RPBE + transition-state theory with r²SCAN vibrations gives the Si vacancy on Mo/Si-terminated A15 Mo3Si(211) (unreconstructed, termination with the lowest surface energy) (remark: the same calculation in r2SCAN missed its lab check on pure metals' adatoms; a lower path may exist; this ideal face wouldn't be stable in equilibrium) a log10 of the defect diffusivity perpendicular to [011̄] in cm²/s at 300 °C of -18.1, a base-10 logarithm of the surface mass-transport coefficient δD in cm³ s⁻¹ across [011̄] at 100 °C, stoichiometric material of -64.0, a base-10 logarithm of the surface mass-transport coefficient δD in cm³ s⁻¹ across [011̄] at 300 °C, stoichiometric material of -44.7 and a base-10 logarithm of the surface mass-transport coefficient δD in cm³ s⁻¹ across [011̄] at 400 °C, stoichiometric material of -39.4.
PBEsol + transition-state theory with r²SCAN vibrations predicts that the Ni adatom on Ni/Si-terminated fluorite NiSi2(331) (unreconstructed, termination with the lowest surface energy) (remark: the same calculation in r2SCAN missed its lab check on pure metals' adatoms; a lower path may exist; this ideal face wouldn't be stable in equilibrium) has a log10 of the defect diffusivity perpendicular to [1̄10] in cm²/s at 300 °C of -22.1.